Relaxed structures from a DFT study of Te on Sb's site at the Sb core of the 90° Shockley partial in GaSb (F-43m)

They can include metastable forms and reference structures, such as a clean host or a free molecule. Learned potentials proposed many of the starting structures, and made any amorphous part.

The defect in the dipole's cell (Ga288Sb287Te, charge -3), relaxed in r2SCAN:
576
Lattice="21.2393 -21.3152 0.0118 23.7565 21.3152 -0.032 0 0 17.3492" pbc="T T T"
Sb 22.105 -18.213 0.022
Ga 24.578 -17.308 0.014
Sb 24.478 -14.651 0.005
Ga 19.445 -13.783 0.007
Sb 11.877 -11.137 0.004
Sb 19.433 -11.115 0.003
Ga 21.944 -10.22 -0.001
Sb 21.995 -7.558 0.002
Ga 24.505 -6.654 -0.003
Ga 31.931 -6.692 0.002
Ga 9.315 -6.628 0.007
Sb 39.252 -4.135 0.008
Sb 9.227 -3.96 0.014
Sb 24.639 -3.997 0.001
Ga 4.169 -3.099 0.017
Ga 19.67 -3.124 -0.002
Ga 27.153 -3.082 -0.006
Sb 20.016 -0.476 -0.003
Sb 41.361 -0.495 -0.005
Sb 27.452 -0.433 0.005
Ga 38.813 0.317 0.002
Ga 22.535 0.44 -0.01
Ga 29.989 0.461 -0.001
Sb 38.276 2.967 -0.016
Sb 22.839 3.09 -0.01
Sb 30.392 3.104 -0.012
Sb 15.505 3.23 -0.009
Ga 32.995 3.929 -0.014
Ga 17.985 4.043 -0.01
Ga 25.36 4.001 -0.012
Ga 40.77 3.953 -0.019
Sb 33.056 6.617 -0.02
Sb 25.491 6.661 -0.015
Ga 20.549 7.545 -0.016
Ga 35.608 7.467 -0.022
Ga 28.011 7.556 -0.017
Sb 20.587 10.187 -0.017
Sb 28.06 10.219 -0.019
Ga 23.07 11.098 -0.019
Ga 30.578 11.109 -0.022
Sb 15.626 13.649 -0.007
Sb 23.045 13.749 -0.017
Sb 30.561 13.776 -0.024
Ga 18.094 14.552 -0.022
Ga 25.531 14.655 -0.018
Sb 25.436 17.309 -0.017
Ga 20.439 18.171 -0.025
Ga 34.469 -3.162 0.072
Sb 3.812 -0.443 0.113
Ga 8.607 0.433 0.073
Ga 1.28 0.452 0.066
Ga 14.941 0.669 0.34
Ga 12.655 0.663 1.339
Sb 13.239 -3.874 1.997
Sb 11.864 3.155 2.016
Sb 28.184 -14.61 2.147
Sb 30.629 -11.075 2.134
Ga 13.182 -6.567 2.087
Ga 15.867 -3.06 2.138
Ga 7.022 4.064 2.119
Ga 14.275 4.147 2.122
Sb 36.867 6.508 2.146
Ga 16.843 7.548 2.149
Ga 9.41 7.611 2.089
Sb 16.862 10.177 2.147
Sb 31.854 10.225 2.146
Ga 19.345 11.058 2.15
Ga 21.785 14.627 2.148
Sb 21.683 17.275 2.146
Ga 24.144 18.193 2.145
Sb 18.336 -18.23 2.184
Ga 20.827 -17.318 2.185
Sb 20.725 -14.661 2.175
Ga 15.626 -13.838 2.174
Ga 23.221 -13.764 2.17
Sb 15.643 -11.14 2.164
Sb 23.199 -11.105 2.166
Ga 10.626 -10.186 2.176
Ga 18.165 -10.231 2.175
Ga 25.69 -10.193 2.165
Ga 33.125 -10.247 2.151
Sb 18.218 -7.554 2.181
Sb 33.126 -7.619 2.161
Sb 10.644 -7.482 2.169
Sb 25.738 -7.541 2.164
Ga 35.619 -6.819 2.168
Ga 20.747 -6.671 2.173
Ga 28.236 -6.643 2.154
Sb 35.651 -4.214 2.172
Sb 5.474 -3.965 2.192
Sb 20.883 -4.008 2.183
Sb 28.363 -3.991 2.154
Ga 38.068 -3.202 2.175
Ga 23.415 -3.101 2.172
Ga 30.867 -3.096 2.163
Ga 7.981 -3.021 2.228
Sb 37.627 -0.615 2.178
Sb 31.189 -0.458 2.159
Sb 16.41 -0.441 2.237
Sb 23.698 -0.449 2.188
Ga 33.759 0.309 2.161
Ga 18.903 0.429 2.196
Ga 42.519 0.436 2.169
Ga 26.233 0.466 2.172
Sb 34.239 2.975 2.151
Sb 4.589 3.105 2.171
Sb 19.139 3.085 2.16
Sb 26.591 3.113 2.159
Ga 36.887 3.775 2.152
Ga 21.634 3.985 2.164
Ga 29.146 4.002 2.157
Sb 21.76 6.64 2.155
Sb 29.264 6.671 2.152
Sb 14.343 6.758 2.151
Ga 31.808 7.541 2.15
Ga 24.259 7.552 2.155
Sb 24.31 10.21 2.153
Ga 26.813 11.117 2.152
Sb 19.322 13.695 2.154
Sb 26.8 13.779 2.153
Ga 29.307 14.686 2.154
Sb 23.799 20.849 2.167
Ga 5.108 0.464 2.261
Sb 7.696 -0.355 2.416
Sb 12.668 -0.385 3.868
Ga 12.09 -2.983 4.22
Ga 10.662 4.116 4.216
Sb 10.648 6.744 4.239
Ga 24.585 -17.301 4.349
Sb 16.939 -14.698 4.342
Sb 24.476 -14.648 4.338
Ga 19.448 -13.789 4.344
Ga 26.954 -13.743 4.33
Sb 11.879 -11.139 4.341
Sb 19.438 -11.123 4.337
Sb 26.926 -11.091 4.328
Ga 14.387 -10.189 4.322
Ga 21.947 -10.225 4.335
Ga 29.41 -10.192 4.31
Sb 22.003 -7.564 4.334
Sb 14.416 -7.489 4.297
Sb 29.441 -7.549 4.322
Ga 24.509 -6.651 4.331
Ga 31.933 -6.686 4.327
Ga 16.961 -6.628 4.348
Ga 9.4 -6.51 4.348
Sb 39.265 -4.12 4.337
Sb 24.652 -3.996 4.33
Sb 32.019 -4.048 4.327
Ga 34.507 -3.203 4.331
Ga 4.131 -3.111 4.346
Ga 19.631 -3.104 4.348
Ga 27.165 -3.083 4.325
Sb 34.981 -0.618 4.325
Sb 41.368 -0.491 4.348
Sb 27.462 -0.435 4.326
Ga 38.817 0.322 4.345
Ga 1.254 0.454 4.346
Ga 29.997 0.458 4.326
Sb 38.274 2.97 4.325
Sb 15.423 3.096 4.268
Sb 22.847 3.092 4.334
Sb 30.394 3.102 4.323
Sb 8.197 3.232 4.322
Ga 32.998 3.926 4.32
Ga 40.77 3.948 4.321
Ga 17.913 3.967 4.32
Ga 25.369 4.008 4.33
Sb 18.033 6.619 4.316
Sb 33.058 6.613 4.316
Sb 25.503 6.671 4.323
Ga 20.523 7.515 4.322
Ga 35.611 7.466 4.313
Ga 13.123 7.608 4.319
Ga 28.024 7.575 4.321
Sb 13.123 10.229 4.318
Sb 20.568 10.165 4.319
Sb 28.085 10.245 4.318
Ga 15.629 11.032 4.317
Ga 23.052 11.084 4.319
Ga 30.61 11.155 4.315
Sb 15.622 13.65 4.32
Sb 23.028 13.738 4.318
Sb 30.627 13.84 4.315
Ga 18.083 14.569 4.321
Ga 25.513 14.643 4.317
Sb 25.408 17.297 4.316
Ga 20.449 18.175 4.321
Sb 22.109 -18.208 4.351
Sb 17.055 -3.953 4.36
Sb 9.427 -3.796 4.354
Sb 3.77 -0.453 4.354
Sb 19.966 -0.454 4.43
Ga 15.152 0.421 4.386
Ga 22.505 0.442 4.381
Ga 8.801 0.668 4.688
Ga 11.08 0.657 5.692
Sb 11.811 3.15 6.364
Ga 9.418 7.588 6.428
Sb 18.34 -18.233 6.523
Ga 20.831 -17.322 6.522
Sb 20.728 -14.662 6.515
Sb 28.178 -14.605 6.513
Ga 15.625 -13.837 6.503
Ga 23.223 -13.766 6.51
Sb 15.644 -11.141 6.487
Sb 23.198 -11.106 6.506
Sb 30.632 -11.09 6.471
Ga 10.625 -10.191 6.508
Ga 18.168 -10.241 6.503
Ga 25.69 -10.194 6.494
Ga 33.117 -10.228 6.492
Sb 18.228 -7.568 6.498
Sb 33.127 -7.606 6.494
Sb 10.642 -7.489 6.513
Sb 25.736 -7.54 6.499
Ga 35.624 -6.81 6.495
Ga 20.755 -6.679 6.501
Ga 13.176 -6.571 6.486
Ga 28.233 -6.638 6.489
Sb 35.636 -4.207 6.493
Sb 5.443 -3.996 6.504
Sb 20.896 -4.018 6.498
Sb 28.358 -3.987 6.497
Sb 13.226 -3.876 6.476
Ga 38.058 -3.212 6.499
Ga 7.938 -3.05 6.502
Ga 23.429 -3.11 6.5
Ga 30.863 -3.098 6.495
Sb 37.617 -0.623 6.505
Sb 23.758 -0.461 6.513
Sb 31.183 -0.458 6.496
Ga 33.754 0.316 6.491
Ga 42.563 0.435 6.511
Ga 26.275 0.466 6.501
Sb 34.236 2.979 6.49
Sb 4.581 3.117 6.51
Sb 19.108 3.077 6.498
Sb 26.6 3.116 6.496
Ga 36.883 3.781 6.49
Ga 14.296 4.01 6.454
Ga 21.618 3.973 6.494
Ga 29.152 4.004 6.493
Ga 7.026 4.074 6.516
Sb 36.865 6.511 6.484
Sb 21.751 6.632 6.491
Sb 14.323 6.66 6.471
Sb 29.267 6.672 6.489
Ga 16.817 7.512 6.481
Ga 24.251 7.543 6.489
Ga 31.81 7.54 6.484
Sb 16.853 10.148 6.482
Sb 24.303 10.202 6.486
Sb 31.854 10.224 6.483
Ga 19.335 11.048 6.486
Ga 26.805 11.105 6.484
Sb 19.318 13.688 6.487
Sb 26.785 13.764 6.483
Ga 21.783 14.627 6.488
Ga 29.288 14.663 6.477
Sb 21.696 17.278 6.489
Ga 24.157 18.2 6.493
Sb 23.863 20.863 6.514
Ga 15.818 -3.019 6.552
Sb 7.348 -0.433 6.607
Ga 18.661 0.436 6.588
Ga 4.868 0.455 6.559
Sb 16.061 -0.356 6.739
Sb 11.077 -0.414 8.197
Ga 11.723 -3.01 8.545
Ga 29.411 -10.189 8.638
Sb 14.45 -7.541 8.631
Ga 10.675 4.097 8.552
Sb 10.639 6.726 8.597
Ga 13.122 7.576 8.634
Sb 13.121 10.205 8.637
Ga 15.624 11.021 8.649
Sb 15.618 13.641 8.646
Sb 22.104 -18.213 8.696
Ga 24.577 -17.309 8.689
Sb 16.936 -14.689 8.677
Sb 24.477 -14.651 8.68
Ga 19.445 -13.782 8.681
Ga 26.943 -13.711 8.671
Sb 11.877 -11.137 8.679
Sb 19.433 -11.114 8.678
Sb 26.921 -11.069 8.666
Ga 14.397 -10.226 8.659
Ga 21.945 -10.219 8.674
Sb 21.995 -7.558 8.676
Sb 29.443 -7.547 8.653
Ga 16.987 -6.665 8.669
Ga 24.506 -6.653 8.671
Ga 31.934 -6.681 8.657
Ga 9.315 -6.628 8.682
Sb 39.26 -4.125 8.662
Sb 9.226 -3.96 8.688
Sb 17.116 -4.001 8.665
Sb 24.643 -3.996 8.677
Sb 32.021 -4.045 8.662
Ga 34.509 -3.201 8.654
Ga 4.167 -3.1 8.693
Ga 19.67 -3.124 8.671
Ga 27.158 -3.083 8.667
Sb 34.983 -0.617 8.652
Sb 20.016 -0.475 8.672
Sb 41.361 -0.495 8.666
Sb 27.455 -0.434 8.679
Ga 38.814 0.324 8.661
Ga 8.606 0.433 8.748
Ga 22.535 0.44 8.664
Ga 1.281 0.451 8.741
Ga 29.993 0.458 8.666
Sb 38.276 2.972 8.657
Sb 8.258 3.113 8.654
Sb 22.839 3.09 8.664
Sb 30.393 3.102 8.663
Sb 15.505 3.23 8.666
Ga 32.997 3.928 8.659
Ga 17.985 4.045 8.665
Ga 25.36 4.001 8.662
Ga 40.77 3.955 8.655
Sb 33.056 6.616 8.656
Sb 18.061 6.676 8.658
Sb 25.491 6.661 8.659
Ga 20.548 7.547 8.659
Ga 35.609 7.468 8.653
Ga 28.011 7.556 8.657
Sb 20.584 10.189 8.656
Sb 28.06 10.219 8.655
Ga 23.068 11.099 8.656
Ga 30.578 11.108 8.653
Sb 23.042 13.751 8.656
Sb 30.561 13.776 8.651
Ga 18.079 14.563 8.652
Ga 25.53 14.655 8.657
Sb 25.434 17.309 8.66
Ga 20.442 18.171 8.653
Sb 3.813 -0.443 8.788
Ga 14.941 0.67 9.015
Ga 12.655 0.663 10.014
Sb 13.239 -3.874 10.671
Sb 11.864 3.155 10.691
Sb 20.726 -14.661 10.849
Sb 28.184 -14.61 10.822
Ga 15.626 -13.838 10.849
Ga 23.221 -13.764 10.844
Sb 15.643 -11.14 10.839
Sb 23.199 -11.105 10.841
Sb 30.629 -11.075 10.806
Ga 18.165 -10.231 10.849
Ga 25.691 -10.193 10.839
Ga 33.125 -10.247 10.819
Sb 33.126 -7.619 10.82
Sb 10.644 -7.482 10.844
Sb 25.738 -7.541 10.838
Ga 35.619 -6.819 10.82
Ga 20.747 -6.671 10.847
Ga 13.182 -6.567 10.761
Ga 28.236 -6.643 10.823
Sb 35.652 -4.214 10.814
Sb 28.363 -3.991 10.833
Ga 38.069 -3.202 10.824
Ga 15.867 -3.06 10.812
Ga 23.415 -3.101 10.845
Ga 30.867 -3.096 10.826
Sb 37.628 -0.615 10.832
Sb 31.19 -0.458 10.83
Ga 33.759 0.31 10.818
Ga 42.519 0.436 10.838
Ga 26.234 0.466 10.844
Sb 34.239 2.975 10.828
Sb 4.589 3.105 10.845
Sb 19.139 3.085 10.834
Sb 26.591 3.113 10.832
Ga 36.887 3.775 10.827
Ga 21.635 3.985 10.838
Ga 29.146 4.002 10.829
Ga 7.022 4.065 10.793
Ga 14.275 4.147 10.798
Sb 36.867 6.507 10.821
Sb 21.76 6.64 10.829
Sb 29.264 6.671 10.826
Sb 14.343 6.758 10.825
Ga 16.843 7.548 10.828
Ga 31.808 7.54 10.825
Ga 9.41 7.611 10.762
Ga 24.259 7.552 10.829
Sb 16.862 10.177 10.824
Sb 24.31 10.211 10.826
Sb 31.854 10.224 10.821
Ga 19.345 11.058 10.826
Ga 26.813 11.117 10.827
Sb 19.322 13.695 10.819
Sb 26.8 13.779 10.827
Ga 21.785 14.627 10.823
Ga 29.307 14.686 10.828
Sb 21.683 17.275 10.824
Ga 24.144 18.193 10.825
Sb 23.799 20.849 10.842
Sb 18.336 -18.23 10.858
Ga 20.827 -17.318 10.86
Ga 10.626 -10.187 10.851
Sb 18.218 -7.554 10.856
Sb 5.474 -3.965 10.867
Sb 20.883 -4.008 10.857
Ga 7.981 -3.021 10.902
Sb 16.41 -0.441 10.912
Sb 23.699 -0.449 10.862
Ga 18.903 0.429 10.87
Ga 5.108 0.464 10.937
Sb 7.696 -0.355 11.092
Sb 12.669 -0.385 12.543
Ga 34.463 -3.16 12.909
Ga 12.09 -2.984 12.894
Sb 15.423 3.096 12.942
Ga 10.662 4.116 12.89
Sb 10.649 6.746 12.913
Sb 22.109 -18.208 13.026
Ga 24.586 -17.301 13.023
Sb 16.938 -14.7 13.016
Sb 24.476 -14.648 13.013
Ga 19.447 -13.79 13.019
Ga 26.955 -13.743 13.004
Sb 11.878 -11.14 13.016
Sb 19.437 -11.124 13.012
Sb 26.926 -11.091 13.002
Ga 14.387 -10.19 12.997
Ga 21.947 -10.225 13.01
Ga 29.41 -10.194 12.982
Sb 22.002 -7.565 13.008
Sb 29.436 -7.551 12.994
Sb 14.416 -7.489 12.971
Ga 24.508 -6.651 13.005
Ga 31.931 -6.698 12.983
Ga 16.961 -6.628 13.023
Ga 9.4 -6.51 13.022
Sb 32.002 -4.06 13.008
Sb 39.257 -4.129 12.992
Sb 17.054 -3.953 13.035
Sb 24.648 -3.996 13.006
Sb 9.428 -3.796 13.029
Ga 4.133 -3.11 13.022
Ga 19.63 -3.104 13.022
Ga 27.16 -3.083 12.999
Sb 34.984 -0.594 13.003
Sb 3.769 -0.452 13.03
Sb 41.369 -0.491 13.019
Sb 27.46 -0.435 13
Ga 38.817 0.314 13.004
Ga 1.253 0.455 13.021
Ga 29.994 0.461 12.993
Sb 38.274 2.964 12.998
Sb 22.847 3.092 13.008
Sb 30.393 3.104 12.998
Sb 8.197 3.233 12.997
Ga 32.996 3.927 12.994
Ga 40.769 3.946 12.995
Ga 17.914 3.965 12.996
Ga 25.369 4.008 13.003
Sb 18.034 6.617 12.991
Sb 33.057 6.614 12.992
Sb 25.503 6.671 12.997
Ga 20.524 7.513 12.997
Ga 35.61 7.465 12.988
Ga 13.123 7.607 12.994
Ga 28.024 7.575 12.995
Sb 13.122 10.23 12.989
Sb 20.571 10.163 12.992
Sb 28.086 10.245 12.992
Ga 15.627 11.031 12.996
Ga 23.055 11.082 12.994
Ga 30.61 11.155 12.989
Sb 15.63 13.658 12.973
Sb 23.03 13.736 12.991
Sb 30.627 13.841 12.989
Ga 18.099 14.56 12.995
Ga 25.515 14.643 12.992
Sb 25.41 17.298 12.993
Ga 20.446 18.174 12.999
Sb 19.966 -0.455 13.104
Ga 15.153 0.421 13.061
Ga 22.505 0.442 13.055
Ga 8.802 0.669 13.363
Ga 11.08 0.657 14.366
Sb 11.812 3.15 15.039
Sb 30.636 -11.084 15.146
Ga 14.296 4.009 15.129
Sb 14.323 6.66 15.145
Ga 9.422 7.592 15.103
Sb 18.34 -18.233 15.197
Ga 20.831 -17.323 15.197
Sb 20.728 -14.663 15.189
Sb 28.181 -14.601 15.188
Ga 15.624 -13.839 15.178
Ga 23.223 -13.766 15.185
Sb 15.643 -11.143 15.161
Sb 23.198 -11.106 15.18
Ga 10.625 -10.191 15.183
Ga 18.167 -10.242 15.177
Ga 25.69 -10.194 15.168
Ga 33.126 -10.228 15.167
Sb 18.227 -7.569 15.172
Sb 33.109 -7.596 15.169
Sb 10.642 -7.489 15.188
Sb 25.734 -7.54 15.173
Ga 35.628 -6.888 15.17
Ga 20.754 -6.679 15.175
Ga 13.176 -6.571 15.161
Ga 28.232 -6.639 15.164
Te 35.628 -4.201 15.166
Sb 5.445 -3.995 15.179
Sb 20.893 -4.019 15.173
Sb 28.35 -3.988 15.171
Sb 13.226 -3.876 15.15
Ga 38.138 -3.169 15.175
Ga 23.426 -3.11 15.175
Ga 30.85 -3.091 15.17
Ga 7.94 -3.049 15.177
Ga 15.818 -3.02 15.227
Sb 37.608 -0.604 15.179
Sb 23.758 -0.461 15.188
Sb 31.169 -0.454 15.171
Ga 33.734 0.315 15.166
Ga 42.559 0.435 15.186
Ga 4.869 0.457 15.234
Ga 26.274 0.467 15.175
Sb 34.233 2.977 15.165
Sb 4.583 3.119 15.184
Sb 19.109 3.074 15.173
Sb 26.599 3.117 15.171
Ga 36.883 3.775 15.165
Ga 21.619 3.972 15.169
Ga 29.151 4.005 15.167
Ga 7.028 4.077 15.191
Sb 36.864 6.507 15.159
Sb 21.752 6.631 15.165
Sb 29.266 6.673 15.164
Ga 16.817 7.51 15.156
Ga 24.252 7.542 15.163
Ga 31.809 7.541 15.159
Sb 16.855 10.147 15.157
Sb 24.305 10.201 15.161
Sb 31.854 10.225 15.158
Ga 19.34 11.041 15.161
Ga 26.806 11.105 15.159
Sb 19.327 13.682 15.161
Sb 26.786 13.763 15.158
Ga 21.791 14.626 15.163
Ga 29.289 14.663 15.151
Sb 21.695 17.276 15.164
Ga 24.157 18.201 15.168
Sb 23.86 20.863 15.188
Sb 7.348 -0.432 15.282
Ga 18.662 0.434 15.262
Sb 16.061 -0.357 15.413
Sb 11.078 -0.414 16.871
Ga 11.724 -3.01 17.22
Ga 10.675 4.098 17.227
Ga 26.943 -13.711 17.345
Sb 26.921 -11.069 17.341
Ga 14.397 -10.226 17.333
Ga 29.411 -10.191 17.315
Sb 14.449 -7.541 17.306
Sb 29.438 -7.549 17.329
Ga 16.987 -6.666 17.343
Sb 32.005 -4.056 17.331
Sb 17.116 -4.002 17.34
Sb 34.984 -0.596 17.324
Sb 8.259 3.114 17.328
Sb 10.639 6.727 17.272
Sb 18.062 6.674 17.331
Ga 13.123 7.575 17.309
Sb 13.12 10.206 17.316
Ga 15.623 11.019 17.32
Sb 16.934 -14.691 17.352
